Simulation summary

formula	symmetry	case	functional	remark	substitution energy E_sub [eV]
ZrSc3	C2/m	Ti atom occupying a Sc lattice site (Ti_Sc) (site 1 of 3), on 1 of 24 sublattice sites	PET-OMAD-S (machine-learned potential)	-	0.23
Al3GaSc4N8	Cm	Y atom occupying a Sc lattice site (Y_Sc) (site 4 of 4), on 1 of 8 sublattice sites	DFT-HSE06	doubtful: it includes the strain energy of another functional's geometry	0.94
Cd2SnO4	Pbam	Co substituting for Cd, 1 in 8	r²SCAN+rVV10	doubtful: it includes the strain energy of another functional's geometry	0.93
Pt5Zn2Al	Pbam	Ag substituting for Pt (next to 1 Al, 7 Pt and 4 Zn), 1 in 20	r²SCAN+SOC	doubtful: it includes the strain energy of another functional's geometry	0.55
Ru2TaTi3	P4/mmm	Nb atom occupying a Ta lattice site (Nb_Ta), on 1 of 4 sublattice sites	r²SCAN+SOC	-	0.02
Y6In2CO	Fm-3m	S substituting for O, 1 in 4	DFT-HSE06	-	2.66
UAuSb2	P4/nmm	In substituting for Sb (8-fold site), 1 in 16	PBEsol+D3(BJ)-ATM	doubtful: it includes the strain energy of another functional's geometry	0.72
kotulskite (palladium monotelluride)	-	Ta atom occupying a Pd lattice site (Ta_Pd), on 1 of 16 sublattice sites	DFT-r2SCAN	-	0.85
Al5CuHf	P4/mmm	Zn atom occupying a Cu lattice site (Zn_Cu), on 1 of 4 sublattice sites	SevenNet-0 (machine-learned potential)	-	0.95
K2BC3N3	Fdd2	Ge atom occupying a N lattice site (Ge_N) (5-fold site), on 1 of 12 sublattice sites	DFT-PBEsol	-	3.79
Mo2Ta2Se5Te3	P3m1	P atom occupying a Te lattice site (P_Te) (site 1 of 3), on 1 of 9 sublattice sites	r²SCAN+rVV10	-	0.47
NiAs-type titanium monosulfide	-	Pt atom occupying a Ti lattice site (Pt_Ti), on 1 of 18 sublattice sites	MS0	doubtful: it includes the strain energy of another functional's geometry	3.51
2H-silver aluminate	-	Co atom occupying an Al lattice site (Co_Al), on 1 of 8 sublattice sites	DFT-r2SCAN	-	4.72
SnMgPAs	I2_12_12_1	In atom occupying a Sn lattice site (In_Sn), on 1 of 8 sublattice sites	DFT-PBEsol	-	0.61
SnAg2Se2Te	Cm	Bi atom occupying a Te lattice site (Bi_Te), on 1 of 6 sublattice sites	AM05	doubtful: it includes the strain energy of another functional's geometry	0.73
Sc5Hf3N8	R-3m	C substituting for N (next to 2 Hf and 4 Sc), 1 in 16	DFT-HSE06	doubtful: it includes the strain energy of another functional's geometry	2.02
CuPN2	I-42d	Hf atom occupying a Cu lattice site (Hf_Cu), on 1 of 10 sublattice sites	DFT-r2SCAN	-	3.05
CuY2O4	Cmce	Zr atom occupying an Y lattice site (Zr_Y), on 1 of 8 sublattice sites	DFT-r2SCAN	-	-0.96
In4Al3P6As	R3m	Sn substituting for In (site 1 of 4), 1 in 12	r²SCAN+D3(BJ)	doubtful: it includes the strain energy of another functional's geometry	1.59
Al4InBAs6	P3m1	Zn atom occupying an In lattice site (Zn_In), on 1 of 4 sublattice sites	DFT-PBEsol	doubtful: it includes the strain energy of another functional's geometry	-0.19
VPt2Pd6	Fmmm	Ni substituting for Pt, 1 in 6	DFT-r2SCAN	doubtful	0.29
CaLi2Ge	Fm-3m	Cd atom occupying a Li lattice site (Cd_Li), on 1 of 32 sublattice sites	DFT-r2SCAN	-	1.20
TiMo3STe7	Pm	Cl substituting for Te (site 1 of 7), 1 in 14	rVV10	-	-0.53
Cu4Tl3NaTe2O12	C2/m	Ag atom occupying a Cu lattice site (Ag_Cu), on 1 of 8 sublattice sites	DFT-HSE06	not the ground state; doubtful: it includes the strain energy of another functional's geometry	2.01